crystal & space group & functional & result \\
\hline
MgLaCsBr6 & P-31c & r²SCAN+rVV10 & hole mass (in the ab plane) 5.0 m_e; hole mass (along c) 26 m_e \\
YScO2S & P21/m & r2SCAN & hole mass (along b) 0.43 m_e; hole mass (at 20° from the normal to the ab plane) 2.5 m_e; hole mass (at 20° from a) 8.2 m_e \\
InLiNa2Br4 & Cmcm & r²SCAN+rVV10 & hole mass (along a) 2.1 m_e; hole mass (along b) 3.9 m_e; hole mass (along c) 4.9 m_e \\
MnSrTlCl5 & C2/c & r²SCAN+U+rVV10 & hole mass (along a) 2.0 m_e; hole mass (along b) 40 m_e \\
RbK2NaH4 & Cmcm & r2SCAN & hole mass (along b) 3.0 m_e; hole mass (along c) 8.4 m_e; hole mass (along a) 10 m_e \\
RbLiPu2Br8 & P2/m & r²SCAN+rVV10 & hole mass (along b) 31 m_e \\
AuRb3Br6 & Immm & r²SCAN+rVV10 & hole mass (along a) 2.1 m_e; hole mass (along c) 4.5 m_e; hole mass (along b) 7.1 m_e \\
KCrO2 (potassium chromite) & P63/mmc & r²SCAN+U & hole mass (in the ab plane) 3.6 m_e \\
Tl2Ag3P3O12 & C2/c & r2SCAN & hole mass (at 18° from the normal to the bc plane) 4.2 m_e; hole mass (along b) 31 m_e; hole mass (at 18° from c) 43 m_e \\
Al2Ca3P4 & C2/c & r2SCAN & hole mass (along c) 0.22 m_e; hole mass (along b) 0.71 m_e; hole mass (along a) 1.1 m_e \\
Al2CuAgTe4 & I-4 & r²SCAN+rVV10 & hole mass (in the ab plane) 0.69 m_e; hole mass (along c) 0.54 m_e \\
ZrBi2SrO6 & R3 & r2SCAN & hole mass (in the ab plane) 6.1 m_e; hole mass (along c) 17 m_e \\
CdAu2F8 & P4/mcc & r2SCAN & hole mass (in the ab plane) 3.3 m_e; hole mass (along c) 3.3 m_e \\
C12H32Br2CuO10 & P-1 & r²SCAN+rVV10 & hole mass (along b) 2.4 m_e \\
SnAl2Na2O6 & P-31m & r2SCAN & hole mass (in the ab plane) 12 m_e; hole mass (along c) 2.8 m_e \\
VLa3PbO8 & Cmcm & r2SCAN & hole mass (along a) 2.0 m_e; hole mass (along c) 7.2 m_e; hole mass (along b) 10 m_e \\
C20H14O2 & P-1 & r²SCAN+rVV10 & hole mass (at 8° from [110]) 4.8 m_e; hole mass (at 9° from the normal to the ab plane) 9.2 m_e; hole mass (at 11° from [1−10]) 27 m_e \\
MnSb2Te4 (manganese antimony telluride) & C2/m & r²SCAN+rVV10 & hole mass (along b) 0.41 m_e; hole mass (at 5° from a) 0.93 m_e; hole mass (at 5° from the normal to the ab plane) 3.3 m_e \\
C18H16ClN2OP & P-1 & r²SCAN+rVV10 & hole mass (at 9° from [110]) 4.8 m_e; hole mass (at 16° from the normal to the ab plane) 23 m_e \\
C7H16F3NO3S & P-1 & r²SCAN+rVV10 & hole mass (at 2° from c) 13 m_e \\
AlCoMg14O16 & P4/mmm & r²SCAN+U & hole mass (along c) 2.5 m_e \\
NiRbAsF6 & P3 & r²SCAN+U & hole mass (in the ab plane) 9.1 m_e \\
Mn2HfS4 & P4122 & r2SCAN & hole mass (in the ab plane) 0.81 m_e; hole mass (along c) 3.3 m_e \\
PtS4F & P-1 & r²SCAN+rVV10 & hole mass (at 16° from [110]) 0.68 m_e; hole mass (at 12° from [1−1−1]) 1.5 m_e; hole mass (at 13° from [101]) 2.6 m_e \\
NpSn2Cl8 & C2/m & r²SCAN+rVV10 & hole mass (at 26° from [101]) 1.1 m_e; hole mass (along b) 2.5 m_e; hole mass (at 9° from [10−1]) 12 m_e \\
C16H14S2 & P-1 & r²SCAN+rVV10 & hole mass (at 5° from a) 1.9 m_e; hole mass (at 18° from [011]) 10 m_e; hole mass (at 21° from the normal to the ac plane) 20 m_e \\
AgK6Br5 & C2/m & r²SCAN+rVV10 & hole mass (at 2° from [101]) 6.5 m_e; hole mass (at 2° from [10−1]) 10 m_e; hole mass (along b) 11 m_e \\
RuGa2Br8 & C2/m & r²SCAN+rVV10 & hole mass (at 26° from c) 4.6 m_e; hole mass (along b) 7.5 m_e; hole mass (at 3° from [101]) 8.7 m_e \\
C9H12INO3 & P21 & r²SCAN+rVV10 & hole mass (along b) 10 m_e; hole mass (along a) 11 m_e \\
C14H15NO2S & P-1 & r²SCAN+rVV10 & hole mass (at 19° from the normal to the bc plane) 4.1 m_e; hole mass (at 15° from [1−11]) 25 m_e; hole mass (at 11° from c) 37 m_e \\
VK2Br6 & C2/m & r²SCAN+U+rVV10 & hole mass (along b) 1.4 m_e; hole mass (at 3° from [10−1]) 1.7 m_e; hole mass (at 22° from the normal to the ab plane) 3.8 m_e \\
Ni2Ge3O8 & C2/m & r²SCAN+U & hole mass (along b) 1.4 m_e; hole mass (at 22° from the normal to the bc plane) 41 m_e \\